Computed values

1. CaF2 (Pnnm): PET-OMAD-S (machine-learned potential) total energy relative to the CaF₂-type structure 62.12 meV per atom
2. hexagonal barium fluoride: optB88-vdW total energy relative to the CaF₂-type structure 58.32 meV per atom
3. fluorite-type strontium fluoride, relaxed from Pnma: TM (remark: doubtful: it includes the strain energy of another functional's geometry) total energy relative to the CaF₂-type structure -0.02 meV per atom